Calculations on Fe(i) in 4H-silicon carbide (4H phase, in the -2 charge state) with HSE06 (remark: from a small supercell, whose images affect the defect strongly) yield a radial distance R of the 4 nearest C atoms from Fe of 2.01 Å, a Fe–C bond-stretching stiffness for each of the 4 C atoms closest to Fe of 11.8 eV/Å², a radial distance R of the 6 nearest Si atoms from Fe of 2.19 Å and a Fe–Si bond-stretching stiffness for each of the 6 Si atoms closest to Fe of 5.6 eV/Å².

With HSE06, we obtain for Fe(i) in cubic diamond (carbon) (charge state -2) (remark: from a small supercell, whose images affect the defect strongly) a nearest-neighbor Fe–C distance of 1.67 Å, a Fe–C stretching force constant for the nearest C atom of 38.9 eV/Å², a 2nd to 4th shortest Fe–C interatomic distance of 1.78 Å, a Fe–C stretching force constant for the 2nd to 4th nearest C atoms of 23.5 eV/Å², a distance from Fe to each of its 5th through 6th closest C neighbors of 1.83 Å and a k_stretch(Fe–C) for the 5th–6th nearest C of 21.0 eV/Å².